Computed values

r2SCAN run on interstitial Ru impurity in hydrogenated silicon carbonitride dielectric (amorphous SiCN:H, [H] = 21 at.%), charge state +1, ground-state site in each structural model, averaged over models (remark: the glass is a bond-switching model; charge or spin leaves the guest in some cells; the guest binds to a flaw of the glass in some cells) finished: atoms-in-molecules (AIM) charge on Ru = 0.22 e
r2SCAN on r2SCAN+rVV10 geometries run on clean Ru(0001), surface Ru atom (bonded to 9 Ru, and to C and Co of the adsorbate; level with the adsorbate-free surface's top heavy atom) beside intact adsorbed Co(CO)3(NO), areal coverage of 0.99 per square nanometer (remark: partly dissociated, with a bond stretched by over 18%) finished: ground-state Bader charge of Ru = 0.05 e, Q_Bader of Ru (final state, incl. core-hole charge) = -0.26 e